First-principles data

r²SCAN+rVV10 run on α-cristobalite SiO₂(101) surface with 4.9 single silanol groups/nm², reaction O-H* + BCl3 + MeNH2 → O-BCl2* + MeNH2·HCl (first ligand exchange), 1.63 nm² cell finished: change in outward dipole moment per cell from the pre-reaction to the post-reaction surface (any gaseous product removed) = 0.06 e Å